DFT results

crystal & space group & system & theory & remark & ΔE$_{f}$ [eV/atom] \\
\hline
Sr3Au2Sn3Pb & P-1 & P1 order with 0% unlike pairs & DFT-r2SCAN & doubtful: the cell's symmetry or starting geometry may have kept it from a lower structure & -0.68 \\